DFT results

[r²SCAN+U+rVV10] monoclinic CoSn2O2F3 [No. 7]: mass per unit volume = 5.52 g/cm3, formation energy with respect to competing phases = 67 meV/atom
[r²SCAN+rVV10] GeSi2P4 [P-3m1]: mass per unit volume = 3.07 g/cm3, formation energy with respect to competing phases = 146 meV/atom, E_coh = 3.98 eV per atom, DOS at the Fermi level = 0.12 per eV per atom
[r²SCAN+U] rhombohedral Li3MnAl2NbO7 [No. 160]: mass per unit volume = 4.40 g/cm3, formation energy with respect to competing phases = 49 meV/atom
[r²SCAN+rVV10] tetragonal AgHg2InTe4 [No. 121]: mass per unit volume = 6.91 g/cm3, formation energy with respect to competing phases = 3 meV/atom, E_coh = 2.41 eV per atom, DOS at the Fermi level = 0.00 per eV per atom
[r²SCAN+rVV10] PbTiO4 [P2/c]: mass per unit volume = 7.42 g/cm3, formation energy with respect to competing phases = 34 meV/atom, E_coh = 5.41 eV per atom
[r²SCAN+rVV10] AgGaNb2S5 [P21/m]: mass per unit volume = 4.89 g/cm3, formation energy with respect to competing phases = 281 meV/atom, E_coh = 4.66 eV per atom, DOS at the Fermi level = 0.32 per eV per atom
[DFT (r2SCAN)] trigonal RbSr2AsI2 [No. 164]: mass per unit volume = 4.10 g/cm3, formation energy with respect to competing phases = 20 meV/atom, E_coh = 3.31 eV per atom
[DFT (r2SCAN)] orthorhombic Li2BaSn [No. 59]: mass per unit volume = 3.94 g/cm3, formation energy with respect to competing phases = -29 meV/atom, E_coh = 2.68 eV per atom, DOS at the Fermi level = 0.07 per eV per atom
[DFT (r2SCAN)] chalcopyrite AgGaTe2: mass per unit volume = 5.85 g/cm3, formation energy with respect to competing phases = -40 meV/atom, E_coh = 2.90 eV per atom; vs measured: density = 6.05 g/cm³ (chalcopyrite, X-ray), cohesive energy = 2.81 eV per atom (mass spectrometry)
[DFT (r2SCAN)] Ca3RhBi3 [C2/m]: mass per unit volume = 7.07 g/cm3, formation energy with respect to competing phases = 84 meV/atom, E_coh = 3.40 eV per atom, DOS at the Fermi level = 0.56 per eV per atom
[DFT (r2SCAN)] monoclinic YFeInGaN4 [No. 4]: mass per unit volume = 5.80 g/cm3, formation energy with respect to competing phases = 110 meV/atom, E_coh = 4.75 eV per atom
[DFT (r2SCAN)] Zn2In2NbN5 [R-3m]: mass per unit volume = 7.21 g/cm3, formation energy with respect to competing phases = 254 meV/atom, E_coh = 3.97 eV per atom
[r²SCAN+rVV10] triclinic SmBiMoO5 [No. 2]: mass per unit volume = 7.26 g/cm3, formation energy with respect to competing phases = 65 meV/atom, DOS at the Fermi level = 0.19 per eV per atom
[DFT (r2SCAN)] SrW4Ge [Pmma]: mass per unit volume = 11.84 g/cm3, formation energy with respect to competing phases = 107 meV/atom, E_coh = 6.39 eV per atom, DOS at the Fermi level = 0.36 per eV per atom
[DFT (r2SCAN)] tetragonal Mn3InAl5 [No. 129]: mass per unit volume = 4.94 g/cm3, formation energy with respect to competing phases = 32 meV/atom, E_coh = 3.56 eV per atom, DOS at the Fermi level = 0.34 per eV per atom
[r²SCAN+rVV10] trigonal MgCoSb2 [No. 143]: mass per unit volume = 5.85 g/cm3, formation energy with respect to competing phases = 133 meV/atom, E_coh = 3.24 eV per atom, DOS at the Fermi level = 0.31 per eV per atom
[DFT (r2SCAN)] cubic TcFeRuSi [No. 216]: mass per unit volume = 9.23 g/cm3, formation energy with respect to competing phases = 8 meV/atom, E_coh = 5.86 eV per atom, DOS at the Fermi level = 0.47 per eV per atom
[r²SCAN+U] monoclinic TiVO4 [No. 12]: mass per unit volume = 4.42 g/cm3, formation energy with respect to competing phases = 24 meV/atom
[DFT-PBEsol] cubic TaMn [No. 221]: mass per unit volume = 14.14 g/cm3, formation energy with respect to competing phases = -46 meV/atom, DOS at the Fermi level = 0.25 per eV per atom
[r²SCAN+U] orthorhombic LiFe2O3 [No. 52]: mass per unit volume = 4.08 g/cm3, formation energy with respect to competing phases = 40 meV/atom
[DFT (r2SCAN)] orthorhombic InRuO4 [No. 18]: mass per unit volume = 6.69 g/cm3, formation energy with respect to competing phases = 36 meV/atom, E_coh = 4.68 eV per atom
[r²SCAN+rVV10] triclinic Sr2RuIO6 [No. 2]: mass per unit volume = 5.39 g/cm3, formation energy with respect to competing phases = 37 meV/atom, E_coh = 4.82 eV per atom, DOS at the Fermi level = 0.10 per eV per atom
[DFT (r2SCAN)] triclinic Na2W4O13 [No. 2]: mass per unit volume = 6.25 g/cm3, formation energy with respect to competing phases = 86 meV/atom, E_coh = 5.97 eV per atom
[r²SCAN+rVV10] Si2CO2 [P21]: mass per unit volume = 2.85 g/cm3, formation energy with respect to competing phases = 71 meV/atom, E_coh = 6.50 eV per atom